First-principles data

v2-sregTM gives a (112̄0)-oriented surface of rhombohedral BaSrPdAl in R3m, rhombohedral (11.0 Å film) a density of states within about 0.2 eV of the Fermi level of 0.954 states/eV per atom.